Simulation summary

Formula, Space group, Case, Functional, Remark, Result
Au2GaTe3, Cc, -, r2SCAN, -, volume 30.0 Å³ per atom
CuIrS2, P21/m, "(100) surface, 11.8 Å film", HSE12, -, conduction band minimum below the vacuum level 3.97 eV
SmAu2Si2, I4/mmm, "(100) surface, 4.3 Å film", HSE06, -, magnetic moment per atom 1.27 μ_B/atom
V4N2PAs, P-6m2, -, PBEsol, without LO-TO splitting, highest Γ-point phonon frequency 591 cm⁻¹
Y8Sb3Te4S, R-3m, -, r2SCAN, -, a-axis lattice constant 8.619 Å; lattice parameter c 21.33 Å
Zn2GeO4, R-3, -, PBEsol+D3(BJ), doubtful: it includes the strain energy of another functional's geometry, formation energy -1.54 eV atom⁻¹
Ba2FeNbO6, Fm-3m, "neutral iron vacancy, periodic cell with 40 atoms", r2SCAN, "not the ground state; doubtful: the moment doesn't fit the electron count, so bands are partly filled on this k-mesh", total spin moment per cell 13.72 μB; largest on-site spin moment 3.680 μB
MgV2O5, Cmcm, "tungsten-on-vanadium substitution, site fraction 1/12", r2SCAN, -, largest on-site spin moment 0.870 μB
ZrRuRhGa, F-43m, -, HSE06, -, electronic density of states near the Fermi level (within about 0.4 eV) 0.078 states/eV per atom
CsK2Cr3Te6, C2/m, -, r2SCAN, -, crystal density 5.062 g/cc; mean NN distance 2.975 Å; a-axis lattice constant 7.234 Å; b 12.53 Å; lattice parameter c 8.549 Å; lattice parameter β (conventional cell) 106.4 deg
La4IrSe2S, P2/m, "neutral sulfur-on-selenium antisite defect (site 2 of 2), relative to the pure elements, supercell of 32 atoms", r²SCAN+D3(BJ)-ATM, -, ΔE_f -0.26 eV
Zr2Te3Se, Cm, -, MACE-MPA-0 (machine-learned potential), -, shear sound speed (polycrystalline) 1.992 km/s; Θ_D (elastic) 223.4 K
L21 HfNi2Al, -, "neutral aluminum-on-nickel antisite defect, relative to the pure elements, supercell of 32 atoms", PET-OMat-S (machine-learned potential), -, ΔE_f 0.83 eV
BeHgS2, Pmn21, -, HSE06, -, a-axis lattice constant 3.714 Å; b 7.698 Å; lattice parameter c 5.367 Å; crystal density 5.924 g/cc; mean NN distance 2.196 Å; minimum distance between any two atoms 2.076 Å
Zr6In2N, Fm-3m, "(111) surface, thickness t = 5.1 Å", optPBE-vdW, doubtful: it includes the strain energy of another functional's geometry, E_surf 1.62 J/m2
HfRhPdSn, F-43m, -, TM, -, electronic density of states near the Fermi level (within about 0.4 eV) 0.578 states/eV per atom